Simulation summary

formula  symmetry  functional  result
Gd2B5  P21/c, monoclinic  DFT (r2SCAN)  stiffness coefficient c44 129 GPa; stiffness coefficient c55 78.1 GPa; stiffness coefficient c66 46.6 GPa; stiffness coefficient c15 -9.2 GPa; stiffness coefficient c25 5.4 GPa; stiffness coefficient c35 -35.2 GPa
GaCo4Y2Ge3  P-4m2, tetragonal  DFT (r2SCAN)  atomic volume 15.8 Å³ per atom
VTaO4  P2/c, monoclinic  r2SCAN+U  stiffness coefficient c46 14.8 GPa
ZnNiLa  C2/m, monoclinic  DFT (r2SCAN)  DOS(EF) 0.64 per eV per atom
CrAlPtO6  P42nm, tetragonal  DFT (r2SCAN)  maximum ρλ over the transport axes 589 ×10⁻¹⁶ Ω m²; spin polarization P of the electric current 100 %
Ir4HfLa2Ge3  P-4m2, tetragonal  DFT (r2SCAN)  imaginary dielectric function ε2 (interband only) at 3 eV 15; imaginary dielectric function ε2 (interband only) at 5 eV 11
Ca7Tl3N2  Cmmm  DFT (r2SCAN)  average Bader charge of Ca 1.34 e; average Bader charge of Tl -1.75 e; average Bader charge of N -2.07 e
TaCu3Te4  P-43m, cubic  r2SCAN with spin–orbit coupling  spin-orbit split-off energy 0.26 eV; valence-band spin splitting 1 meV; spin splitting of the conduction band 50 meV; coefficient α of the linear-in-k spin splitting in the conduction band 0.50 eV Å
IrCs3H6  Fm-3m, cubic  DFT (r2SCAN)  shear elastic modulus 12.8 GPa; E 32.6 GPa; Poisson's ratio σ 0.27; ρ 5.27 g cm⁻³; inverse volume compressibility 23.6 GPa; universal anisotropy index (5G_V/GR + KV/KR − 6) 0.11
Ta2BaTl2O7  I4/mmm, tetragonal  DFT (r2SCAN)  shortest Ta–O distance 1.85 angstrom; shortest Ba–O distance 2.83 angstrom; shortest Tl–O distance 2.88 angstrom
Li4CoPdO6  C2  r2SCAN+U shifted to the HSE06 gap  RI (λ = 589 nm, ⊥ ab plane) 2.47; refractive index at 589 nm in a direction 6° from the a axis 2.73; 589 nm refractive index along an indicatrix axis inclined at 6° to b 2.74
BeLiAs  P4/nmm, tetragonal  DFT (r2SCAN)  rate of change of the band gap with pressure -8.4 meV/GPa; calculated bandgap volume deformation potential αV 0.47 eV; calculated change in the smallest direct energy gap per unit volumetric strain -0.04 eV; inverse volume compressibility 56.1 GPa
Ga4IrLa  Cmcm, orthorhombic  DFT (r2SCAN)  calculated band-gap energy (incl. SOC) 0.00 eV
KC3O4N3  C2/m, monoclinic  DFT (r2SCAN)  shortest O–N distance 1.24 angstrom; shortest C–N distance 1.34 angstrom; shortest C–C distance 1.42 angstrom; shortest K–O distance 2.82 angstrom
IrRhY2  P4/mmm, tetragonal  DFT (r2SCAN)  E_f -0.88 eV per atom
BiSc3N2  P63/mmc  DFT (r2SCAN)  shortest Sc–N distance 2.20 angstrom; shortest Bi–Sc distance 3.11 angstrom